First-principles data

| Formula | Symmetry | System | Theory | Result |
|---|---|---|---|---|
| Nb6AlAs | Pm-3 | - | PET-MAD-S 1.6 (machine-learned potential) | longitudinal speed of sound in a polycrystal 5.293 km/s; transverse speed of sound in a polycrystal 2.849 km/s; elastic Debye temperature 366.5 K |
| Sc2Ti2O7 | C2/m | +1.5% biaxial strain in the (010) plane, other dimensions held | DFT (r2SCAN) | calculated band gap 4.15 eV |
| TiPtAl2 | Fm-3m | - | DFT (PBEsol) | elastic Debye temperature 361.1 K |
| AgCu3O2 | R-3m | - | MACE-MPA-0+D3(BJ) (machine-learned potential) | formation energy -0.35 eV/atom |